Crystal & Case & Method & Remark & Lower-bound log₁₀ uptake-rate ratio, CoSi$_2$(111)/SiO$_2$, at 150 °C & Lower-bound log₁₀ uptake-rate ratio, CoSi$_2$(111)/SiO$_2$, at 250 °C & Lower-bound log₁₀ uptake-rate ratio, CoSi$_2$(111)/SiO$_2$, at 350 °C & Upper limit of lg(R_CoSi$_2$(111)/R_SiO$_2$) at T = 150 °C & Upper limit of lg(R_CoSi$_2$(111)/R_SiO$_2$) at T = 250 °C & Upper limit of lg(R_CoSi$_2$(111)/R_SiO$_2$) at T = 350 °C \\
\hline
bare CoSi2(111), ending in a Si-Co-Si trilayer versus amorphous SiO2 with 4.1 OH per nm² & initial uptake of Mo(CO)6 with no inhibitor, precursor pressure at the surface 10 Pa & transition-state theory on optB88-vdW//r²SCAN+rVV10 (no better than guessing on published processes) & r2SCAN+rVV10 missed its lab check on sticking probabilities; first steps on ideal surfaces, not a film's selectivity; one patch of a glass that a learned potential made; the limits are for a further step that takes 1 s or no time; the slab has a lower form; this approach missed its lab check on selectivity; uptake on CoSi2(111) is rough & -1.3 & -4.0 & -5.9 & -0.3 & -0.9 & -1.3 \\